{"compound": "a-Al2O3 with a surface OH coverage of 7.2 per nm²", "system": "HfCl4 adsorbed on a full inhibitor layer of acetylacetone (enol) (bound by Hacac + OH* → C5H7O2* + H2O; 3.6 per nm²), 1.11 nm² cell, gas at 10 Pa", "method": "transition-state theory on optB88-vdW//r2SCAN+rVV10", "remark": "not checked against measurements; one patch of a glass that a learned potential made; the slab has a lower form; with estimated vibrations", "common logarithm of the fraction of sites occupied by the intact molecule at equilibrium at 250 °C, disregarding reactions": 0.0}